According to r2SCAN+rVV10, a freestanding (001)-oriented HfO2 thin film 6 cation layers thick, cut from the ferroelectric orthorhombic Pca2_1 phase (polar axis along c, 1×2 supercell, positive face with 2 added OH⁻ and negative face with 2 added H⁺, 1 substitutional Ta on Hf and 1 substitutional N on O per 52 Å² cell, dopants in the outermost cation plane on the negative side) (remark: not checked against measurements) has a ⟨ECoN⟩ of Ta of 4.1.

At the HSE06 level, O_i near the SiO2/4H-SiC interface, polar (0001) and (000-1) faces (0.7 Å into the amorphous SiO2 from interface 1, the Si face, (0001), of 4H-SiC against SiO2, bonded to 1 C + 1 Si at charge +2, bonded to 1 Si at charge -2) (remark: one site in one model; a metastable level; this method missed its lab check) shows an Et − Ev (+1/0), a-SiO2 of 2.66 eV and a depth of the (+1/0) defect level below the conduction band edge of amorphous SiO2 of 4.81 eV.

According to r2SCAN, an O atom (bonded to 3 In; 2.65 Å from the defect) at an O vacancy with one H 3.8 Å away (charge -1; as H on metal; the missing O was bonded to 3 In; the metals nearest to the vacant site are In at 1.8 Å, In at 1.9 Å, In at 2.2 Å, In at 3.5 Å and In at 3.5 Å) in amorphous In2O3 (remark: not checked against measurements; a learned potential made the glass; it may ionize in a larger cell; metals trap two of the electrons, and in HSE06 such forms are almost never as stable as charge +1; without the cell's charged background, about 0.2 eV higher per unit of positive charge; with the core hole its sign may differ) has an O 1s binding energy shift without final-state effects, relative to the O average in the defect-free film of -0.07 eV and an O 1s binding energy shift without final-state effects, relative to the same atom in the absence of the defect of 0.07 eV.

According to optB88-vdW//rev-vdW-DF2, the elementary step N(CH3)2* → CH3NCH2* + H* on the Si-terminated (10-12) surface of TaSi2 at a preadsorbed Si coverage of 11.8 nm⁻² (slab cell with a surface area of 1.53 nm²) (remark: not checked against measurements) has a ΔEr (each adsorbed species calculated separately) of -0.24 eV.

According to rev-vdW-DF2//r2SCAN+rVV10, the ligand transfer F* + SiBr4 → Br* + SiFBr3, which hands Br to a top Zn atom (originally bonded to 5 F) on (110) ZnF2 (1.65 nm² slab cell) (remark: r2SCAN+rVV10 missed its lab check on barriers) has an Ea from the adsorbed state of 0.63 eV, a saddle-point energy relative to the separated reactants of -0.08 eV and a reverse activation barrier relative to the adsorbed products of 0.98 eV.

According to rev-vdW-DF2, Ir(cyclohexa-1,3-diene)_ads → Ir(cyclo[CH2CHCHCHCHCH])_ads + H_ads on the (100) facet of iridium (chd: 1,3-cyclohexadiene) (remark: this method missed its lab check) has a forward barrier Ea,fwd, referenced to the adsorbed reactant of 0.44 eV.

At the r2SCAN level, the Si-vacancy pair (SiGa–VIn) in monoclinic ZnGaInO4 [P2/m] (with an ordered cation distribution, In sublattice site surrounded by 6 O at 2.19 Å on average, net spin moment 2 μB when the charge is 0 and 1 μB when it is -1) (remark: one charge is never the lowest (negative U); the same atoms are lower as another defect; this method missed its lab check) shows a transition level ε(−1/0) measured from the VBM of 0.21 eV and a transition level ε(−1/0) measured down from the CBM of 1.58 eV.

At the r2SCAN level, the S-Zn pair (SO–ZnGa) in monoclinic Ga2O3 (charge state +1, O site with 3 Ga neighbours at 1.84–1.94 Å and Ga site with 6 O neighbours at 1.94–2.07 Å) (remark: such values missed their lab check) shows an initial-state O 1s core-level binding energy shift relative to the pristine crystal for an atom 2.2 Å from the defect center of -0.09 eV, an initial-state O 1s core-level binding energy shift relative to the pristine crystal for an atom 2.3 Å from the defect center of 0.27 eV, an initial-state O 1s core-level binding energy shift relative to the pristine crystal for an atom 2.4 Å from the defect center of -0.14 eV, an initial-state O 1s core-level binding energy shift relative to the pristine crystal for an atom 2.5 Å from the defect center of 0.06 eV, an initial-state O 1s core-level binding energy shift relative to the pristine crystal for an atom 2.9 Å from the defect center of 2.41 eV and an initial-state O 1s ΔBE referenced to the defect-free host (1 atom, distance to defect center 3.1 Å, algebraic minimum over 2 nonequivalent sites at that distance) of 0.20 eV.